{"compound": "p(2×2)-O/Ir(111) (0.25 ML, fcc hollow)", "system": "surface Ir atom (bonded to O and 9 Ir, and to Ga of the adsorbate; 1.2 Å below the adsorbate-free surface's top heavy atom; one of 2 alike) beside reacted GaCl3 (split into Cl2Ga (on Ir) and Cl (on Ir)), adsorbed at an areal density of 0.98/nm²", "method": "RPBE ΔSCF on r2SCAN+rVV10 geometries", "remark": "its lab check passed, but had no case like this; other products may be lower", "Ir 4f7/2 binding energy (referenced to the Fermi level, calibrated to one measured line) [eV]": 60.65, "XPS chemical shift of Ir 4f7/2 from the substrate component [eV]": -0.15}